zinc-blende InP (space group F-43m), Li on In's site, charge -2
functional: HSE06
distance between Li and its 4 nearest P neighbours: 2.45 Å
Li–P stretching force constant for the 4 nearest P neighbors: 2.4 eV/Å²